When the splitting of surface-bound SiF into adsorbed fluorine and silicon atoms on Rh(100) is calculated with harmonic transition-state theory on RPBE//rev-vdW-DF2, the log10 of the rate constant of the forward reaction in s⁻¹ at 200 °C is -10.1, the log10 of the rate constant of the forward reaction in s⁻¹ at 300 °C is -6.1, the log10 of the rate constant of the forward reaction in s⁻¹ at 400 °C is -3.2 and the base-10 logarithm of the per-site reverse rate constant in s⁻¹ at 300 °C and unit coverages is 7.7.